PBEsol predicts that Na$_2$Cu$_2$ZrS$_4$ [No. 12] has a heat of formation of -1.09 eV per atom. r²SCAN gives Sr$_4$As$_2$BrI [No. 166] a heat of formation of -1.83 eV per atom.